Calculated properties

GaAl3Sb3As (Amm2) | PET-OMat-S (machine-learned potential) | polycrystalline longitudinal sound velocity 4.587 km/s | S-wave velocity of the polycrystalline material 2.628 km/s | ΘD (elastic) 284.2 K
zinc-blende AlAs (F-43m) | DFT (PBE) | polycrystalline longitudinal sound velocity 5.812 km/s | S-wave velocity of the polycrystalline material 3.370 km/s | ΘD (elastic) 388.1 K; vs observed: longitudinal speed of sound = 5.7 km/s (approximate, derived from GaAs/AlAs superlattice line frequencies with elastic model, along growth axis, Raman folded acoustic phonons), Debye temperature = 417 K (cubic, 300 K)
InGa5P3As3 (Cm) | GFN1-xTB (tight binding) | polycrystalline longitudinal sound velocity 4.873 km/s | S-wave velocity of the polycrystalline material 2.677 km/s | ΘD (elastic) 310.6 K
DyLaCdZn (F-43m) | SevenNet-l3i5 (machine-learned potential) | polycrystalline longitudinal sound velocity 3.185 km/s | S-wave velocity of the polycrystalline material 1.541 km/s | ΘD (elastic) 172.3 K
germanium | revPBE (remark: doubtful) | polycrystalline longitudinal sound velocity 4.688 km/s | S-wave velocity of the polycrystalline material 2.793 km/s | ΘD (elastic) 317.1 K; vs observed: longitudinal speed of sound = 5400 m/s, transverse speed of sound = 3.1 km/s (293 K), Debye temperature = 366 K (cubic, 300 K)
InAlGa2As3Sb (Cm) | SevenNet-l3i5+D3(BJ) (machine-learned potential) | polycrystalline longitudinal sound velocity 4.224 km/s | S-wave velocity of the polycrystalline material 2.180 km/s | ΘD (elastic) 245.6 K
ordered Si1.5Ge1.5N4 (C2) | SevenNet-0 (machine-learned potential) | polycrystalline longitudinal sound velocity 8.974 km/s | S-wave velocity of the polycrystalline material 4.970 km/s | ΘD (elastic) 749.9 K
zinc-blende ZnO | PBEsol+D3 | polycrystalline longitudinal sound velocity 5.189 km/s | S-wave velocity of the polycrystalline material 1.770 km/s | ΘD (elastic) 264.1 K; vs observed: ZnO (P63mc): longitudinal speed of sound = 6350 m/s; ZnO (wurtzite, P63mc): Debye temperature = 416 K (calorimetric, low-temperature limit); ZnO (zincite, P63mc): transverse speed of sound = 2.95 km/s
CoCuAl2 (P4/mmm) | DFT (PBEsol) | polycrystalline longitudinal sound velocity 6.348 km/s | S-wave velocity of the polycrystalline material 3.422 km/s | ΘD (elastic) 496.0 K
Ga3Al3As4P2 (P1) | GFN1-xTB (tight binding) | polycrystalline longitudinal sound velocity 5.153 km/s | S-wave velocity of the polycrystalline material 2.825 km/s | ΘD (elastic) 332.8 K
SrCaC2O6 (R-3) | DFT (PBEsol) | polycrystalline longitudinal sound velocity 5.931 km/s | S-wave velocity of the polycrystalline material 2.927 km/s | ΘD (elastic) 414.2 K
rock-salt caesium bromide (Fm-3m) | DFT-LDA | polycrystalline longitudinal sound velocity 2.565 km/s | S-wave velocity of the polycrystalline material 1.296 km/s | ΘD (elastic) 123.2 K; vs observed: CsBr (CsCl structure, Pm-3m): transverse speed of sound = 1.393 km/s (polycrystal, derived from elastic constants and density, VRH average); CsBr (CsCl type, Pm-3m): longitudinal speed of sound = 2.478 km/s (single crystal, 298 K, Hill average of single-crystal constants, ultrasonic pulse); CsBr (Pm-3m): Debye temperature = 148 K
Mn3Co (Pm-3m) | DFT (PBEsol) (remark: doubtful) | polycrystalline longitudinal sound velocity 7.555 km/s | S-wave velocity of the polycrystalline material 4.157 km/s | ΘD (elastic) 636.5 K
InGa2Al3P6 (P31m) | MACE-MPA-0 (machine-learned potential) | polycrystalline longitudinal sound velocity 6.535 km/s | S-wave velocity of the polycrystalline material 3.547 km/s | ΘD (elastic) 422.0 K
antifluorite dimagnesium germanide (Fm-3m) | r2SCAN meta-GGA | polycrystalline longitudinal sound velocity 6.282 km/s | S-wave velocity of the polycrystalline material 3.994 km/s | ΘD (elastic) 470.3 K; vs observed: Debye temperature = 488 K
ScAl2Ru3 (P-3m1) | DFT (PBE) | polycrystalline longitudinal sound velocity 6.076 km/s | S-wave velocity of the polycrystalline material 3.183 km/s | ΘD (elastic) 434.1 K
cubic antiperovskite Ca3SnO | DFT (PBE) (remark: doubtful) | polycrystalline longitudinal sound velocity 5.572 km/s | S-wave velocity of the polycrystalline material 3.504 km/s | ΘD (elastic) 403.9 K
Ga6P3SbAs2 (C2) | r2SCAN meta-GGA | polycrystalline longitudinal sound velocity 5.394 km/s | S-wave velocity of the polycrystalline material 3.192 km/s | ΘD (elastic) 373.6 K
3C-carborundum | optB88-vdW | polycrystalline longitudinal sound velocity 12.18 km/s | S-wave velocity of the polycrystalline material 7.838 km/s | ΘD (elastic) 1172 K; vs observed: longitudinal speed of sound = 11.2 km/s (cubic), Debye temperature = 1200 K (3C, quoted as acoustic-phonon Debye temperature, approximate); SiC (phase not stated): transverse speed of sound = 7.8 km/s (ceramic, armour-grade tile, density 3.154 g/cm3, ultrasonic)
cuprite (red copper oxide) | MACE-MPA-0 (machine-learned potential) | polycrystalline longitudinal sound velocity 4.589 km/s | S-wave velocity of the polycrystalline material 1.197 km/s | ΘD (elastic) 172.2 K; vs observed: longitudinal speed of sound = 4.5 km/s (single crystal), Debye temperature = 188 K (cuprite, 298 K)
zinc-blende CdTe (F-43m) | DFT-LDA | polycrystalline longitudinal sound velocity 3.341 km/s | S-wave velocity of the polycrystalline material 1.609 km/s | ΘD (elastic) 168.6 K; vs observed: longitudinal speed of sound = 3.08 km/s, transverse speed of sound = 1.7 km/s (zincblende, 300 K), Debye temperature = 160 K (calorimetric, limit T to 0 K)
K2Y2S3O (Pm) | DFT (PBEsol) | polycrystalline longitudinal sound velocity 4.930 km/s | S-wave velocity of the polycrystalline material 2.895 km/s | ΘD (elastic) 334.5 K
ordered In0.25Ga0.75Sb (P-43m) | PET-MAD-S 1.6 (machine-learned potential) | polycrystalline longitudinal sound velocity 3.801 km/s | S-wave velocity of the polycrystalline material 2.156 km/s | ΘD (elastic) 228.6 K
bcc elemental tantalum | PET-OMat-S (machine-learned potential) | polycrystalline longitudinal sound velocity 3.764 km/s | S-wave velocity of the polycrystalline material 1.446 km/s | ΘD (elastic) 185.4 K; vs observed: longitudinal speed of sound = 4159 m/s (293 K), transverse speed of sound = 2.03 km/s, Debye temperature = 240 K (calorimetric, limit at 0 K)
MgHgCd2Te4 (I-4) | DFT-LDA | polycrystalline longitudinal sound velocity 3.238 km/s | S-wave velocity of the polycrystalline material 1.458 km/s | ΘD (elastic) 152.3 K
half-Heusler lithium zinc arsenide | PET-OMAD-S (machine-learned potential) | polycrystalline longitudinal sound velocity 4.839 km/s | S-wave velocity of the polycrystalline material 2.933 km/s | ΘD (elastic) 375.8 K
indium monoarsenide | MACE-MPA-0 (machine-learned potential) | polycrystalline longitudinal sound velocity 3.881 km/s | S-wave velocity of the polycrystalline material 1.966 km/s | ΘD (elastic) 211.8 K; vs observed: longitudinal speed of sound = 4.2 km/s, transverse speed of sound = 2.35 km/s, Debye temperature = 251 K (zincblende, calorimetric, low-temperature limit)
In5GaSb3As3 (Cm) | SevenNet-l3i5+D3(BJ) (machine-learned potential) | polycrystalline longitudinal sound velocity 3.522 km/s | S-wave velocity of the polycrystalline material 1.705 km/s | ΘD (elastic) 182.4 K
SiGe5C6 (P31m) | DFT (PBEsol) | polycrystalline longitudinal sound velocity 8.174 km/s | S-wave velocity of the polycrystalline material 5.098 km/s | ΘD (elastic) 731.0 K
diamond cubic Si (Fd-3m) | AM05 | polycrystalline longitudinal sound velocity 8.704 km/s | S-wave velocity of the polycrystalline material 5.178 km/s | ΘD (elastic) 627.8 K; vs observed: longitudinal speed of sound = 9 km/s (cubic), transverse speed of sound = 5.39 km/s (single crystal), Debye temperature = 647 K (calorimetric, low-temperature limit, T to 0 K)
rock-salt stannous telluride (Fm-3m) | PET-MAD-S 1.6 (machine-learned potential) | polycrystalline longitudinal sound velocity 3.210 km/s | S-wave velocity of the polycrystalline material 1.788 km/s | ΘD (elastic) 185.7 K; vs observed: longitudinal speed of sound = 3250 m/s (ultrasonic pulse echo), transverse speed of sound = 1838 m/s, Debye temperature = 150 K (rock salt, 300 K)
cubic perovskite CaSnO3 (Pm-3m) | r2SCAN meta-GGA | polycrystalline longitudinal sound velocity 7.548 km/s | S-wave velocity of the polycrystalline material 4.264 km/s | ΘD (elastic) 600.3 K; vs observed: CaSnO3 (orthorhombic, Pnma): longitudinal speed of sound = 6.97 km/s (polycrystal), transverse speed of sound = 4.02 km/s (polycrystal)